r2SCAN gives Pb4P6N12S in I-43m a B/G of 2.44, a speed of longitudinal sound waves of 6.44 km s⁻¹, a transverse speed of sound of 3.31 km s⁻¹, a Debye sound velocity v_D of 3.71 km s⁻¹, a T_D of 446 K and a lower limit of lattice thermal conductivity of 1.2 W/m-K.
r2SCAN predicts that Cd2PtPuO6 in C2/m has a theoretical E_gap of 0.72 eV.